Calculated properties

isolated Ru⁰–Rh⁰ atom pair, lowest electronic state obtained, classical binary collision, repulsive part of the potential only, energy in the centre-of-mass frame / scalar-relativistic LDA (remark: not checked against measurements) / momentum-transfer cross section at 100 eV: 4.41 Å² / momentum-transfer cross section at 300 eV: 3.00 Å² / momentum-transfer cross section at 1000 eV: 1.79 Å² / momentum-transfer cross section at 3000 eV: 0.978 Å²